Calculated properties

We ran DFT (r2SCAN) on Na2PbMnP2O8 (P-3m1) and found that its formation energy is -2.33 eV per atom. We ran mBEEF on rhombohedral Ga5N2P2Sb (#160) (remark: doubtful: it includes the strain energy of another functional's geometry) and found that its formation energy is -0.10 eV per atom. Measurements on TaCr2 (phase not stated) find a formation enthalpy of -6.45 kcal/mol (298 K). When hexagonal Laves phase TaCr2 is calculated with DFT (PBEsol), the formation energy is -0.11 eV per atom. When CeRuSbO (P4/nmm) is calculated with MACE-MPA-0 (machine-learned potential), the formation energy is -1.70 eV per atom. When Mg2SnS4 (Fd-3m) is calculated with hybrid DFT (HSE06) (remark: doubtful: it includes the strain energy of another functional's geometry), the formation energy is -1.04 eV per atom. When rhombohedral Na2MnTeO6 (#146) (ferromagnetic) is calculated with vdW-DF-cx (remark: doubtful: it includes the strain energy of another functional's geometry), the formation energy is -1.67 eV per atom. We ran DFT (r2SCAN) on Cd2Be3S3Se2 (Imm2) and found that its formation energy is -0.89 eV per atom. When orthorhombic CuNiAgIn (#25) is calculated with DFT (PBEsol), the formation energy is -0.01 eV per atom.